First-principles data

Calculations on Mg4Zn3O7 (R-3m) (+2.4% (0001) biaxial strain) with MACE-MPA-0 (machine-learned potential) yield an energy relative to the unstrained cell of 11.68 meV/atom and a mean in-plane stress, positive in tension of 7.583 GPa. With optB88-vdW, we obtain for GeSi2N4 (P2_1/m) an energy of formation of -0.83 eV per atom.